{"compound": "Re₃B/Ge (111) Schottky contact", "method": "r2SCAN meta-GGA", "interface energy [J/m²]": 1.44}